Calculated properties

When trigonal SnSc2Cs2S6 (P-31m, #162) is calculated with GGA-PBE, the calculated electronic band gap is 1.16 eV.

When Zn3TeO6 (R-3) is calculated with GGA-PBE, the enthalpy of formation is -1.23 eV atom⁻¹.

We ran r²SCAN on orthorhombic RhPtO4 (Cmmm, #65) (remark: the magnetic order is undecided) and found that its net spin moment is 0.15 μB per atom.

We ran r2SCAN+rVV10 on CsLiCl2 (C2/c) and found that its volume per atom is 28.9 A^3/atom.

We ran r2SCAN+rVV10 on hexagonal Zn2CuNa3As3 (P-62m, #189) and found that its enthalpy of formation is -0.40 eV atom⁻¹.

When calcite-type InBO3 is calculated with r2SCAN+rVV10, the net spin moment is 0.00 μB per atom.

We ran r2SCAN+rVV10 on GdReO4I2 (I-4m2) and found that its crystallographic density Dx is 5.58 g cm⁻³, its ΔE vs. competing phases is 53 meV/atom and its E_coh is 5.28 eV atom⁻¹.

We ran GGA-PBE on CsCdAuS2 (Cmme) and found that its enthalpy of formation is -0.75 eV atom⁻¹.

We ran r2SCAN+rVV10 on cubic BeCuAs (F-43m, #216) and found that its enthalpy of formation is 0.03 eV atom⁻¹.

We ran GGA-PBE on tetragonal Ru4V2HoGe2 (P4/mmm, #123) and found that its volume per atom is 16.0 A^3/atom.

When Mn2NiGaC (P4/mmm) is calculated with r²SCAN, the volume per atom is 11.8 A^3/atom.

When monoclinic Na6Si2O7 (C2, #5) is calculated with r²SCAN, the volume per atom is 14.6 A^3/atom.

When monoclinic Hf6MgSc2 (C2/m, #12) is calculated with r²SCAN, the crystallographic density Dx is 9.70 g cm⁻³, the ΔE vs. competing phases is 45 meV/atom, the E_coh is 5.29 eV atom⁻¹ and the Fermi-level density of states is 0.76 per eV per atom.

When rhombohedral ReNiLa2O6 (R-3, #148) is calculated with r2SCAN+U+rVV10, the volume per atom is 12.4 A^3/atom.

When tetragonal Tl5Te2I (I4/mcm, #140) is calculated with G₀W₀@r2SCAN (with r2SCAN's spin-orbit coupling added), the calculated minimum direct band gap (G0W0+SOC) is 0.78 eV and the calculated energy of the minimum direct gap above Eg in G₀W₀ with SO coupling is 0.00 eV.

When tetragonal AlMoTi2 (I4/mmm, #139) is calculated with r²SCAN, the enthalpy of formation is -0.35 eV atom⁻¹.